Computed values

Task: estimate the PBEsol on HSE06 geometries result for Cd substituting for Ga complexed with Mn substituting for Ga in GaN (charge +1, spin 1, about Cs symmetry, nucleus: Ga with 4 N at 1.92 to 2.02 Å, 3.19 Å from the atom with the most spin, mean of 2 alike).
Answer: ⁶⁹Ga nuclear quadrupole coupling eQV_zz/h 22.3 MHz and spin density integrated over the atom's Voronoi cell 0.010 electrons